Calculations on Ti at the Σ11 (113)[1-10] symmetric tilt grain boundary in fcc Ir (one solute atom per 0.86 nm²) with PBEsol (remark: the same calculation in r2SCAN missed its lab check) yield a lowest segregation energy, referenced to a substitutional site in bulk Ir (negative values favour segregation) of 0.00 eV.